Simulation summary

According to HSE06, In3AlAs3Sb (Pmm2) (at 1 GPa) has a calculated direct band gap of 0.602 eV. At the PBEsol level, Cs4TeSeS4 (Cm) shows a calculated E_gap of 1.08 eV.